Calculated properties

| Crystal | Space group | Case | Functional | Computed band gap [eV] |
|---|---|---|---|---|
| CoNi₂Cu | P4/mmm, #123 | - | PBEsol+SOC | 0.00 |
| Pt₅Se₆Te₄ | P3m1, #156 | at 0.5 GPa | HSE06+D3(BJ) | 0.00 |
| Be₅Zn | F4̄3m, #216 | - | DFT-HSE06 | 0.00 |
| MgPbCdSnTe₄ | P2/m, #10 | - | DFT-HSE06 | 0.00 |